Calculated properties

compound; space group; functional; remark; wavenumber of the lowest-lying optical phonon at the Brillouin zone centre (negative if imaginary) [1/cm]
MgTi intermetallic; R-3m, No. 166; DFT-LDA; -; 119.2
gallium aluminum arsenide (GaAl3As4); Amm2, No. 38; GFN1-xTB (tight binding); -; 40.39
Bi2FeAlO6; P4/mmm; CHGNet 0.3.0 (machine-learned potential); -; -225.5
RuPtMn2; F-43m; MACE-MPA-0 (machine-learned potential); not the ground state; 109.4